DFT results

At the ωB97M-V/SMD//B3LYP-D4 with no outer waters level, the aqueous conversion of [Cd(NH2OH)2(H2O)5]²⁺ (distorted pentagonal bipyramidal, singlet, ligand bound by 1 O on N and 1 amine N, protonated at O on N and amine N) to [Cd(NH2OH)2(H2O)3]²⁺ (trigonal bipyramidal, singlet, ligand bound by 2 amine N, protonated at O on N ×2) (balanced by liquid water; ligand, in any protonation state: hydroxylamine) (remark: not checked against measurements) shows a ΔG°(25 °C) of -3.0 kJ/mol. According to LC-ωPBE-D3(BJ)/SMD//B3LYP-D4 with no outer waters, the aqueous conversion of [Cd(HO2)2(H2O)4] (octahedral, singlet, ligand bound by 2 O, protonated at O ×2) to [Cd(HO2)2(H2O)3] (square pyramidal, singlet, ligand bound by 2 O, protonated at O ×2) (balanced by liquid water; ligand, in any protonation state: peroxide) (remark: not checked against measurements) has a ΔG°(25 °C) of -10.6 kJ/mol. At the PBE0-D3(BJ)/SMD//B3LYP-D4 with no outer waters level, the aqueous conversion of [Ru(C2H3O2)2(H2O)4]⁺ (octahedral, doublet, ligand bound by 2 carboxyl O) to [Ru(C2H3O2)2(H2O)3]⁺ (octahedral, doublet, ligand bound by 3 carboxyl O) (balanced by liquid water; ligand, in any protonation state: acetate) (remark: not checked against measurements) shows a ΔG°(25 °C) of 11.7 kJ/mol. At the ωB97M-V/SMD//B3LYP-D4 with no outer waters level, the aqueous conversion of [Ga(C2H4NO2)(H2O)4]²⁺ (octahedral, singlet, ligand bound by 1 O on N and 1 carbonyl O, protonated at amide N) to [Ga(C2H5NO2)(OH)(H2O)4]²⁺ (octahedral, singlet, ligand bound by 1 carbonyl O, protonated at O on N and amide N) (balanced by liquid water; ligand, in any protonation state: acetohydroxamate) (remark: not checked against measurements) shows a ΔG°(25 °C) of 30.9 kJ/mol. According to ωB97M-V/SMD//B3LYP-D4 with 12 explicit outer waters and a learned potential's vibrations, the aqueous conversion of [In(C2H6O7P2)(H2O)4]⁺ (octahedral, singlet, ligand bound by 2 phosphoryl O, protonated at alcohol O and phosphoryl O ×2) to [In(C2H6O7P2)(H2O)5]⁺ (capped trigonal prismatic, singlet, ligand bound by 2 phosphoryl O, protonated at alcohol O and phosphoryl O ×2) (balanced by liquid water; ligand, in any protonation state: 1-hydroxyethane-1,1-diphosphonate) (remark: not checked against measurements; unsure by about 10 kJ/mol) has a ΔG°(25 °C) of 30.0 kJ/mol. According to LC-ωPBE-D3(BJ)/SMD//B3LYP-D4 with no outer waters, the aqueous conversion of [Hf(C2H4NO2)(OH)3(H2O)2] (distorted pentagonal bipyramidal, singlet, ligand bound by 1 O on N and 1 carbonyl O, protonated at amide N) to [Hf(C2H4NO2)(OH)3] (trigonal bipyramidal, singlet, ligand bound by 1 O on N and 1 carbonyl O, protonated at amide N) (balanced by liquid water; ligand, in any protonation state: acetohydroxamate) (remark: not checked against measurements) has a ΔG°(25 °C) of -11.9 kJ/mol. According to LC-ωPBE-D3(BJ)/SMD//B3LYP-D4 with no outer waters, the aqueous conversion of [Zn(CH3S)(H2O)4]⁺ (distorted trigonal bipyramidal, singlet, ligand bound by 1 thiol S) to [Zn(CH3S)(H2O)3]⁺ (tetrahedral, singlet, ligand bound by 1 thiol S) (balanced by liquid water; ligand, in any protonation state: methanethiolate) (remark: not checked against measurements) has a ΔG°(25 °C) of -9.9 kJ/mol. At the LC-ωPBE-D3(BJ)/SMD//B3LYP-D4 with no outer waters level, the aqueous conversion of [Cd(H2PO4)(H2O)5]⁺ (octahedral, singlet, ligand bound by 1 phosphoryl O, protonated at phosphoryl O ×2) to [Cd(H2PO4)(H2O)4]⁺ (octahedral, singlet, ligand bound by 2 phosphoryl O, protonated at phosphoryl O ×2) (balanced by liquid water; ligand, in any protonation state: phosphate) (remark: not checked against measurements) shows a ΔG°(25 °C) of 4.2 kJ/mol. At the ωB97M-V/SMD//B3LYP-D4 with 12 explicit outer waters and a learned potential's vibrations level, the aqueous conversion of [MoF6(H2O)] (capped trigonal prismatic, singlet) to [MoF6(H2O)2] (square antiprismatic, singlet) (balanced by liquid water) (remark: not checked against measurements; unsure by about 10 kJ/mol) shows a ΔG°(25 °C) of 3.0 kJ/mol. At the LC-ωPBE-D3(BJ)/SMD//B3LYP-D4 with no outer waters level, the aqueous conversion of [Mn(NO3)(OH)(H2O)4] (octahedral, sextet, ligand bound by 1 O) to [Mn(NO3)(OH)(H2O)2] (trigonal bipyramidal, sextet, ligand bound by 2 O) (balanced by liquid water; ligand, in any protonation state: nitrate) (remark: not checked against measurements) shows a ΔG°(25 °C) of -8.5 kJ/mol. According to r²SCAN-D4/SMD//B3LYP-D4 with no outer waters, the aqueous conversion of [Fe(C3H5NO2S)(H2O)3]⁺ (octahedral, sextet, ligand bound by 1 amine N, 1 carboxyl O and 1 thiol S) to [Fe(C3H5NO2S)(H2O)4]⁺ (octahedral, sextet, ligand bound by 1 carboxyl O and 1 thiol S) (balanced by liquid water; ligand, in any protonation state: L-cysteinate) (remark: not checked against measurements; a ligand is largely a radical, so the oxidation state is only formal) has a ΔG°(25 °C) of 17.5 kJ/mol. According to PBE0-D3(BJ)/SMD//B3LYP-D4 with no outer waters, the aqueous conversion of [Ni(C8H4O4)(H2O)5] (octahedral, triplet, ligand bound by 1 carboxyl O) to [Ni(C8H4O4)(H2O)4] (octahedral, triplet, ligand bound by 2 carboxyl O) (balanced by liquid water; ligand, in any protonation state: phthalate) (remark: not checked against measurements) has a ΔG°(25 °C) of 8.3 kJ/mol. According to PBE0-D3(BJ)/SMD//B3LYP-D4 with no outer waters, the aqueous conversion of [CeF2(OH)(H2O)2] (distorted trigonal bipyramidal, doublet) to [CeF2(OH)(H2O)] (tetrahedral, doublet) (balanced by liquid water) (remark: not checked against measurements) has a ΔG°(25 °C) of 1.2 kJ/mol. According to LC-ωPBE-D3(BJ)/SMD//B3LYP-D4 with no outer waters, the aqueous conversion of [CeO(H2O)6]²⁺ (pentagonal bipyramidal, singlet) to [CeO(H2O)7]²⁺ (dodecahedral, singlet) (balanced by liquid water) (remark: not checked against measurements) has a ΔG°(25 °C) of 7.8 kJ/mol. At the PBE0-D3(BJ)/SMD//B3LYP-D4 with no outer waters level, the aqueous conversion of [Zn(CH2N5)(H2O)5]⁺ (octahedral, singlet, ligand bound by 1 ring N) to [Zn(CH2N5)(H2O)3]⁺ (tetrahedral, singlet, ligand bound by 1 ring N) (balanced by liquid water; ligand, in any protonation state: 5-aminotetrazolate) (remark: not checked against measurements) shows a ΔG°(25 °C) of 15.0 kJ/mol. At the r²SCAN-D4/SMD//B3LYP-D4 with no outer waters level, the aqueous conversion of [Bi(NH3)(H2O)7]³⁺ (dodecahedral, singlet) to [Bi(NH3)(H2O)6]³⁺ (pentagonal bipyramidal, singlet) (balanced by liquid water) (remark: not checked against measurements) shows a ΔG°(25 °C) of 9.6 kJ/mol. At the PBE0-D3(BJ)/SMD//B3LYP-D4 with no outer waters level, the aqueous conversion of [FeF(OH)(H2O)4] (octahedral, quintet) to [FeF(OH)(H2O)2] (tetrahedral, quintet) (balanced by liquid water) (remark: not checked against measurements) shows a ΔG°(25 °C) of -9.2 kJ/mol. At the ωB97M-V/SMD//B3LYP-D4 with no outer waters level, the aqueous conversion of [Zn(C5H8NO2)(H2O)4]⁺ (octahedral, singlet, ligand bound by 1 amine N and 1 carboxyl O) to [Zn(C5H8NO2)(H2O)3]⁺ (trigonal bipyramidal, singlet, ligand bound by 1 amine N and 1 carboxyl O) (balanced by liquid water; ligand, in any protonation state: L-prolinate) (remark: not checked against measurements) shows a ΔG°(25 °C) of 3.2 kJ/mol. At the r²SCAN-D4/SMD//B3LYP-D4 with no outer waters level, the aqueous conversion of [Sn(C6H5N3)(OH)(H2O)2]⁺ (distorted seesaw, singlet, ligand bound by 1 ring N, protonated at ring N) to [Sn(C6H5N3)(OH)(H2O)]⁺ (trigonal pyramidal, singlet, ligand bound by 1 ring N, protonated at ring N) (balanced by liquid water; ligand, in any protonation state: benzotriazole) (remark: not checked against measurements) shows a ΔG°(25 °C) of -7.5 kJ/mol. At the ωB97M-V/SMD//B3LYP-D4 with 12 explicit outer waters and a learned potential's vibrations level, the aqueous conversion of [Hf(HPO4)(H2PO4)(OH)(H2O)3] (pentagonal bipyramidal, singlet, ligand bound by 3 phosphoryl O, protonated at phosphoryl O ×3) to [Hf(HPO4)(H2PO4)(OH)(H2O)4] (dodecahedral, singlet, ligand bound by 3 phosphoryl O, protonated at phosphoryl O ×3) (balanced by liquid water; ligand, in any protonation state: phosphate) (remark: not checked against measurements; unsure by about 10 kJ/mol) shows a ΔG°(25 °C) of 20.0 kJ/mol. At the PBE0-D3(BJ)/SMD//B3LYP-D4 with no outer waters level, the aqueous conversion of [InCl3(H2O)3] (distorted octahedral, singlet) to [InCl3(H2O)2] (trigonal bipyramidal, singlet) (balanced by liquid water) (remark: not checked against measurements) shows a ΔG°(25 °C) of -2.4 kJ/mol. At the PBE0-D3(BJ)/SMD//B3LYP-D4 with no outer waters level, the aqueous conversion of [Ni(CHO2)(H2O)5]⁺ (octahedral, triplet, ligand bound by 1 carboxyl O) to [Ni(CHO2)(H2O)4]⁺ (octahedral, triplet, ligand bound by 2 carboxyl O) (balanced by liquid water; ligand, in any protonation state: formate) (remark: not checked against measurements) shows a ΔG°(25 °C) of 12.1 kJ/mol. According to ωB97M-V/SMD//B3LYP-D4 with no outer waters, the aqueous conversion of [CoCl3(OH)(H2O)2]⁻ (octahedral, singlet) to [CoCl3(OH)(H2O)]⁻ (trigonal bipyramidal, quintet) (balanced by liquid water) (remark: not checked against measurements; a closed shell was kept, though an open one is lower) has a ΔG°(25 °C) of -25.0 kJ/mol. At the ωB97M-V/SMD//B3LYP-D4 with 12 explicit outer waters and a learned potential's vibrations level, the aqueous conversion of [Co(SO4)(H2O)5]⁺ (octahedral, singlet, ligand bound by 1 sulfuryl O) to [Co(SO4)(H2O)4]⁺ (octahedral, singlet, ligand bound by 2 sulfuryl O) (balanced by liquid water; ligand, in any protonation state: sulfate) (remark: not checked against measurements; unsure by about 10 kJ/mol) shows a ΔG°(25 °C) of 26.0 kJ/mol. According to PBE0-D3(BJ)/SMD//B3LYP-D4 with no outer waters, the aqueous conversion of [CoF2(H2O)4] (octahedral, quartet) to [CoF2(H2O)3] (trigonal bipyramidal, quartet) (balanced by liquid water) (remark: not checked against measurements) has a ΔG°(25 °C) of -2.2 kJ/mol. At the PBE0-D3(BJ)/SMD//B3LYP-D4 with no outer waters level, the aqueous conversion of [Bi(NH3)2(H2O)6]³⁺ (dodecahedral, singlet) to [Bi(NH3)2(H2O)5]³⁺ (pentagonal bipyramidal, singlet) (balanced by liquid water) (remark: not checked against measurements) shows a ΔG°(25 °C) of -2.6 kJ/mol. At the ωB97M-V/SMD//B3LYP-D4 with no outer waters level, the aqueous conversion of [Pb(H2O)6]²⁺ (distorted pentagonal pyramidal, singlet) to [Pb(H2O)5]²⁺ (square pyramidal, singlet) (balanced by liquid water) (remark: not checked against measurements) shows a ΔG°(25 °C) of -4.6 kJ/mol. At the PBE0-D3(BJ)/SMD//B3LYP-D4 with no outer waters level, the aqueous conversion of [Cu(C2H8N2)(H2O)]⁺ (distorted trigonal planar, singlet, ligand bound by 2 amine N) to [Cu(C2H8N2)(H2O)2]⁺ (tetrahedral, singlet, ligand bound by 2 amine N) (balanced by liquid water; ligand, in any protonation state: ethylenediamine) (remark: not checked against measurements) shows a ΔG°(25 °C) of 10.9 kJ/mol. According to PBE0-D3(BJ)/SMD//B3LYP-D4 with no outer waters, the aqueous conversion of [BiF4(H2O)]⁻ (distorted square pyramidal, singlet) to [BiF4]⁻ (seesaw, singlet) (balanced by liquid water) (remark: not checked against measurements) has a ΔG°(25 °C) of -7.0 kJ/mol. According to ωB97M-V/SMD//B3LYP-D4 with 12 explicit outer waters and a learned potential's vibrations, the aqueous conversion of [Cu(C3H5NO2S)(H2O)3] (square pyramidal, doublet, ligand bound by 1 amine N and 1 thiol S) to [Cu(C3H5NO2S)(H2O)3] (trigonal bipyramidal, doublet, ligand bound by 1 amine N and 1 thiol S) (ligand, in any protonation state: L-cysteinate) (remark: not checked against measurements; unsure by about 10 kJ/mol) has a ΔG°(25 °C) of 19.0 kJ/mol. At the ωB97M-V/SMD//B3LYP-D4 with no outer waters level, the aqueous conversion of [Zr(O2)2(H2O)4] (distorted dodecahedral, singlet, ligand bound by 4 O) to [Zr(HO2)(O2)(OH)(H2O)3] (dodecahedral, singlet, ligand bound by 3 O and 1 OH, protonated at coordinated O) (balanced by liquid water; ligand, in any protonation state: peroxide) (remark: not checked against measurements) shows a ΔG°(25 °C) of 1.2 kJ/mol. According to LC-ωPBE-D3(BJ)/SMD//B3LYP-D4 with no outer waters, the aqueous conversion of [Ga(C3H6NO2)(H2O)4]²⁺ (octahedral, singlet, ligand bound by 1 amine N and 1 carboxyl O) to [Ga(C3H7NO2)(OH)(H2O)4]²⁺ (octahedral, singlet, ligand bound by 1 carboxyl O, protonated at amine N) (balanced by liquid water; ligand, in any protonation state: L-alaninate) (remark: not checked against measurements) has a ΔG°(25 °C) of 9.7 kJ/mol.